formula	space group	case	functional	cell volume per atom [Å³/atom]
GeSiCSn	R3m	(0001) in-plane biaxial strain of -1%	PET-OMat-S (machine-learned potential)	18.7
ordered MoS0.5Se1.5	P-3m1	P-3m1 ordering, 20% unlike pairs	r²SCAN+D3(BJ)-ATM	20.1